LaTeF (space group P4/nmm) by SevenNet-l3i5 (machine-learned potential) => minimum optical phonon frequency ω_min at the Γ point (imaginary modes negative) 60.04 cm⁻¹
Ti6CuP2 (space group P-62m) by r²SCAN => minimum optical phonon frequency ω_min at the Γ point (imaginary modes negative) 157.6 cm⁻¹
MnFe4Co3 (space group Pmm2) by MEAM (force field) => minimum optical phonon frequency ω_min at the Γ point (imaginary modes negative) 87.24 cm⁻¹
Ca2ZrBiO6 (space group P21/c) by SevenNet-l3i5 (machine-learned potential) => minimum optical phonon frequency ω_min at the Γ point (imaginary modes negative) -26.87 cm⁻¹
Rh7Au2 (space group P-31m) by SevenNet-l3i5 (machine-learned potential) => minimum optical phonon frequency ω_min at the Γ point (imaginary modes negative) 43.20 cm⁻¹
LiNbRhTl (space group F-43m) by r²SCAN => minimum optical phonon frequency ω_min at the Γ point (imaginary modes negative) 150.9 cm⁻¹
InYAl2N4 (space group P3m1), +1.5% biaxial strain parallel to (0001) by PBEsol => minimum optical phonon frequency ω_min at the Γ point (imaginary modes negative) 59.12 cm⁻¹, direction-averaged optical dielectric constant 6.400, static refractive index n(0) averaged over directions 2.530
CsNaMnH6 (space group F-43m) by WC => minimum optical phonon frequency ω_min at the Γ point (imaginary modes negative) -320.6 cm⁻¹